| Compound | Space group | System | Method | Result |
|---|---|---|---|---|
| RbNiCl3 | P63/mmc | Cr substituting for Ni, 1 in 6 | revPBE | net μ_spin per cell 12 μB; highest spin magnetic moment among all atomic sites 2.731 μB |
| cotunnite-type CaH2 | Pnma | (010) surface, 3.6 Å film | PBE | ionization potential (IP) 5.45 eV |